formula & space group & case & method & remark & result \\
\hline
monoclinic hafnium oxide & P2$_{1}$/c & interstitial oxygen, total magnetic moment 1 μB for q = -1 and 0 μB for q = -2 & r2SCAN & one charge is never the lowest (negative U) & total mass-weighted distortion ΔQ (-1/-2) 4.23 amu^½ Å; largest single-atom relaxation between charge states -1 and -2 0.37 Å \\
the gas-phase dissociative electron attachment e⁻ + CHFBrI → CHFI⁻ + Br & - & - & ωB97M-V//ωB97X-D3(BJ) & not checked against measurements & thermodynamic threshold energy at 0 K 1.12 eV \\
the reaction Rh(Me-amd)(CO)2* + O* → Rh(Me-amd)(CO)* + CO2* on Rh(111) & - & Me-amd: N,N'-dimethylacetamidinate & rev-vdW-DF2 & the saddle is only one stage's, and another may be higher; DFT didn't follow the whole path & Rh-C bond length in the transition state (breaking bond) 3.16 Å; carbon-oxygen distance in the activated complex (bond being formed) 1.82 Å; ν‡ (magnitude of the imaginary frequency, fixed slab) 457 cm^-1; net Bader charge of the adsorbate at the transition state -0.66 e; ΔZPE‡ (forward) -0.03 eV \\
the aqueous cleavage of the Si-N bond of Si(NH2)F2-NH2 (a cluster model of silicon nitride) by water (helped by H3PO4) & - & 3 further explicit waters, etchant at 1 mol/L, associative path & PBE0-D3(BJ)/SMD//B3LYP-D4 & this method missed its lab check & Gibbs free energy of the third intermediate (adduct) relative to the separated reactants at 25 °C -80.3 kJ mol⁻¹; ΔG for forming the fourth intermediate, an adduct, from the isolated reactants at 25 °C -91.1 kJ mol⁻¹; Gibbs energy change from the separated reactants to the fifth transition state (Si–O bond rupture) at 25 °C -32.1 kJ mol⁻¹; Gibbs free energy at 25 °C of adduct intermediate Int5 referenced to the infinitely separated reactants -56.7 kJ mol⁻¹; Gibbs energy of the sixth transition state relative to the separated reactants (Si-O forms and H transfer, 25 °C) -34.4 kJ/mol; relative Gibbs energy of adduct IM6 at 25 °C (separated reactants = 0) -83.3 kJ mol⁻¹ \\
amorphous InGaZnO4 of low density (5.24 g/cm³) & - & In atom (neighbours O at 2.05, 2.10, 2.14, 2.16 and 2.58 Å; nearest metal Zn at 3.07 Å; 2.85 Å from the defect) at an O vacancy holding two H (charge +1; as one H on metal and a hydroxyl; the missing O was bonded to 1 In, 1 Ga and 1 Zn; nearest metals Ga at 1.7 Å, Zn at 2.0 Å, Zn at 2.9 Å, In at 3.0 Å and In at 3.6 Å) & LAK on r2SCAN geometries & not checked against measurements; a learned potential made the glass; the isotropic part lacks core polarization & ¹¹⁵In hyperfine tensor average (A$_{xx}$ + A$_{yy}$ + A$_{zz}$)/3 286 MHz; ¹¹⁵In hyperfine coupling tensor principal component (smallest in magnitude) 284 MHz; second-strongest principal hyperfine coupling to the indium-115 nucleus 285 MHz; A$_{max}$(¹¹⁵In) (hyperfine principal value of largest magnitude) 290 MHz \\
loss of one H atom from adsorbed (CH$_{3}$)$_{3}$CN to the W(110) surface, leaving CH$_{3}$C(CH$_{2}$)(CH$_{3}$)N* and H* & - & - & harmonic transition-state theory on RPBE//rev-vdW-DF2 & - & log10 k$_{f}$(200 °C) in s⁻¹ 3.8; log10 k$_{f}$(300 °C) in s⁻¹ 5.3; log10 k$_{f}$(400 °C) in s⁻¹ 6.4; log10 of the backward rate constant in site⁻¹ s⁻¹ at 300 °C and unit coverages 3.9 \\
normal O site near the interface of an amorphous Al$_{2}$O$_{3}$ film on amorphous InGaZnO$_{4}$ & - & 6.4 Å into the amorphous InGaZnO4 from interface 1, total charge +1, reaction: among the atoms of O-H, a step that breaks In-O, Zn-O and O-H and forms Zn-O and O-H & HSE06 + transition-state theory with a kT/h prefactor & one path at one site in one model; a more direct path may be much lower; not checked against measurements & log₁₀ of the forward reaction rate (s⁻¹) including zero-point energy at 125 °C 4.9; log₁₀ of the forward reaction rate (s⁻¹) including zero-point energy at 400 °C 8.4; log10 k$_{r}$ (s⁻¹, ZPE-corrected, T = 125 °C) 9.1; log10 k$_{r}$ (s⁻¹, ZPE-corrected, T = 400 °C) 10.9 \\
gaseous ScBr & - & name: scandium monobromide & ωB97M-V//ωB97X-D3(BJ) & a ground state's spin is unsure & Sc 4s character of the orbital vacated on vertical ionization 81 %; Sc 3d character of the orbital vacated on vertical ionization 6 %; vacated-MO fraction outside the free atoms' occupied AO shells (vertical ionization) 10 %; RMS radius of the orbital vacated by vertical ionization 2.0 Å \\
In-Ga-Zn oxide (amorphous, 3:1:2 metal atomic ratio) & - & O atom (bonded to 2 In and 2 Ga; to 2 In and 1 Ga without the defect; 2.67 Å from the defect) at interstitial H (charge -1; as a hydroxyl; nearest metals Ga at 2.4 Å, In at 2.6 Å, Zn at 2.7 Å, In at 2.7 Å and In at 2.9 Å) & r2SCAN & not checked against measurements; a learned potential made the glass; metals trap two of the electrons, and in HSE06 such forms are almost never as stable as charge +1; includes a lasting rearrangement of the glass; without the cell's charged background, about 0.2 eV higher per unit of positive charge; with the core hole its sign may differ & O 1s binding energy shift in the initial-state approximation, relative to the O mean in the pristine film -0.22 eV; ΔE$_{B}$(O 1s, initial state) with respect to the same site in the defect-free cell 0.10 eV \\
alpha-quartz silica & P3$_{2}$21 & oxygen vacancy, charge -1, spin 1/2, about C1 symmetry, nucleus: O with 2 Si at 1.61 to 1.63 Å, 4.23 Å from the atom with the most spin & r2SCAN on HSE06 geometries & a lower, rearranged state exists & ¹⁷O nuclear quadrupole coupling e²Qq/h -5.00 MHz; local spin population from Voronoi analysis 0.006 electrons \\
gas-phase protolysis Rh(acac)(cod) + HCl → Rh(cod)Cl + Hacac & - & Hacac: acetylacetone (enol), acac: acetylacetonate, cod: 1,5-cyclooctadiene & transition-state theory with Eckart tunneling on ωB97M-V//ωB97X-D3(BJ) & this method missed its lab check on rates & log10 of the per-collision reaction probability at 100 °C in the high-pressure limit -7.2; log10 of the per-collision reaction probability at 200 °C in the high-pressure limit -6.6; log10 of the per-collision reaction probability at 300 °C in the high-pressure limit -6.1; log10 of the per-collision reaction probability at 400 °C in the high-pressure limit -5.8 \\
gallium nitride & - & substitutional iridium on the gallium site, total magnetic moment 2 μB for q = 0 and 3 μB for q = -1 & r2SCAN & such energies were too low in their lab check & vertical electron photoionization energy of the defect in charge state -1 0.88 eV; vertical transition energy for radiative hole capture, initial charge state -1 1.49 eV \\